DFT results

DFT-r2SCAN predicts that Ge at infinite dilution in Sn2Co21B6 (space group Fm-3m) has a solution enthalpy ΔH_sol of germanium of -0.38 eV, an E_sol(Ge) at the solubility limit of -0.18 eV and a lattice volume change per dissolved germanium atom of -5.8 Å3.
DFT-PBEsol gives Ge at infinite dilution in MoW7 (space group Im-3m) a solution enthalpy ΔH_sol of germanium of 0.68 eV, an E_sol(Ge) at the solubility limit of 1.42 eV and a lattice volume change per dissolved germanium atom of -1.3 Å3.